Computed values

We ran HSE06+D3(BJ) on the Cl_S defect in WMoSSe₃ (Pmm2, no. 25) (1 out of 8) (remark: doubtful) and found that its calculated widest gap near the Fermi level is 0.625 eV. We ran r2SCAN0 on a neutral O vacancy (site 1 of 9) in La5LuO9 (P3m1) (45-atom cell) and found that its calculated widest gap near the Fermi level is 3.892 eV and its calculated gap between filled and empty levels is 2.208 eV.